First-principles data

r²SCAN+rVV10 predicts that Mg(EtCp)2 adsorbed on α-cristobalite SiO2(101) with 4.9 single silanols per nm² (coverage 0.61 per nm², intact) has a closest bonding distance of adsorbate Mg to surface O of 2.22 Å and a largest Δd(Mg-C) on adsorption of 0.153 Å.
r²SCAN+rVV10 gives bis(N,N'-diisopropylacetamidinato)magnesium adsorbed on hydroxylated α-Al2O3(0001), with 15.3 bridging OH per nm² (non-dissociative adsorption, θ = 0.73 nm⁻²) a closest bonding distance of adsorbate Mg to surface O of 2.16 Å, a shortest O-H···N hydrogen bond length, from surface H to acceptor N of 2.09 Å, a largest Δd(Mg-N) on adsorption of 0.217 Å, a largest Δd(C-N) on adsorption of 0.023 Å and a largest change in carbon-carbon bond length on adsorption of -0.010 Å.